With r2SCAN, we obtain for C_Si near the SiO$_{2}$/4H-SiC polar-face interfaces (model 3) (3.2 Å inside 4H-SiC from interface 1, where its Si face (0001) meets SiO$_{2}$, site bonded to 4 C) (remark: one site in one model; the same calculation in HSE06 missed its lab check) a (0/-1) charge transition level above the VBM of 4H-SiC of 2.33 eV.